Simulation summary

LaYPt<sub>2</sub>Ga<sub>2</sub> (No. 164)
functional: r2SCAN
Bader partial charge averaged over La sites: 1.62 e
Bader partial charge averaged over Y sites: 1.75 e
Bader partial charge averaged over Pt sites: -1.68 e
Bader partial charge averaged over Ga sites: -0.01 e

monoclinic C20H15AuN2Sn (C2/c, No. 15)
functional: r2SCAN+rVV10
convex hull distance ΔE<sub>hull</sub>: 254 meV atom⁻¹
E<sub>coh</sub>: 5.19 eV atom⁻¹
density: 2.22 g/cm³
formation energy with SOC: 0.099 eV atom⁻¹

Ti<sub>3</sub>InC (No. 63)
functional: r2SCAN
atomic volume: 15.4 Å^3/atom

K<sub>3</sub>Pa<sub>2</sub>NpSe<sub>6</sub> (No. 12)
functional: r2SCAN+rVV10
calculated bandgap energy: 0.00 eV